Calculated properties

compound  symmetry  system  method  electron affinity [eV]
CrSbP2O8 (001)  P2_1/m, #11  O termination above P, from the bulk band edges  HSE06  6.52